Computed values

crystal	symmetry	system	theory	remark	total magnetic moment per atom [μ_B/atom]
Ba2UMnS6	Fm-3m	-	GGA-PBEsol	-	0.50
CoRu3Cu3	Imm2, No. 44	-	r²SCAN	-	0.51
Mn3Pt2Ni5(1 1 0)	Pmmm, No. 47	8.4 Å thick film	GGA-PBEsol	-	1.38
W6Fe7 mu phase	-	-	PBEsol+SOC	doubtful	0.30
MgMnP(1 0 0)	P4/nmm, No. 129	7.4 Å thick film	GGA-PBEsol	-	0.56
Fe3Pd4Co	I4/mmm	-	GGA-PBEsol	-	1.51
La3FeAu	C2/m	(010) surface, 3.8 Å film	r²SCAN	-	0.04
Ti5Ni4Pd2Al	Imm2, No. 44	-	r²SCAN	-	0.21
Ta6Mo5Co(0 0 1)	Immm, No. 71	6.7 Å thick film	r2SCAN+rVV10	-	0.14
Mn2Al5Ga	Pnnm	-	r²SCAN	-	0.25
TiIrCoSi	F-43m	(110) surface, 8.3 Å film	GGA-PBEsol	not the ground state	0.07
LaFe2AlO6(1 0 0)	Imm2, No. 44	8.4 Å thick film	GGA-PBEsol	-	0.78
V2Ti2O7(0 1 0)	P-1, No. 2	10.0 Å thick film	GGA-PBEsol	-	0.36
ScVO3(11-20)	R-3, No. 148	10.3 Å thick film	GGA-PBEsol	-	0.40
GdCd2	P6/mmm	(11-20) surface, 9.8 Å film	GGA-PBEsol	-	2.45
CoAlF6(10-10)	R-3, No. 148	7.2 Å thick film	HSE	-	0.50
Co4NiIn5	P4/mmm	-	HSE	-	0.60
CoIn2(1 0 0)	Fddd, No. 70	7.7 Å thick film	HISS	-	0.59
Co2NiAl	I-4m2, No. 119	-	LDA	-	0.60
KPrS2	R-3m	-	r²SCAN	doubtful: the cell isn't fully relaxed	0.50
Pd5Ni	C2/m, No. 12	-	r²SCAN	-	0.46
Cs4RhO4	C2/m	-	TASK	-	0.33
Co4Ni5(1 0 0)	I4/mmm, No. 139	7.4 Å thick film	r²SCAN	-	1.27
Fe2GeO5	Cmcm, No. 63	-	WC	-	1.18